Calculated properties

compound & space group & case & theory & work function [eV] & measured \\
\hline
Pm$_{3}$TlC(210) & #221 & - & r²SCAN+rVV10 & 2.93 & - \\
MgTi$_{2}$Se$_{3}$(10-10) & #194 & - & DFT (r2SCAN) & 3.79 & - \\
Mo2MnB2 & P4/mbm & (211) surface & r²SCAN+rVV10 & 4.48 & - \\
FeNi$_{4}$(001) & #87 & - & DFT (r2SCAN) & 4.77 & FeNi4 (Fm-3m): work function = 5 eV \\